DFT results

| Compound | Space group | Case | Method | Remark | Surface energy γ [J/m^2] |
|---|---|---|---|---|---|
| SrGa2Te4(011) slab | No. 66 | - | r2SCAN meta-GGA | - | 0.21 |
| La4CoSn8(113) slab | No. 25 | - | r2SCAN meta-GGA | - | 0.79 |
| Ca2Pt4Zn3(101) slab | No. 64 | - | r2SCAN meta-GGA | - | 1.28 |
| Bi7Al8W(BO3)16 | C2 | (111) surface | r2SCAN meta-GGA | perhaps lowered by a distortion | 0.83 |
| V5Si4(001) slab | No. 62 | - | r2SCAN meta-GGA | - | 2.21 |
| Mn3Fe(011) slab | No. 1 | - | r2SCAN meta-GGA | - | 1.89 |
| Sc4ZrN4(310) slab | No. 87 | - | r2SCAN meta-GGA | - | 1.48 |
| Hf2N | Pnnm | (101) surface | r2SCAN meta-GGA | - | 2.42 |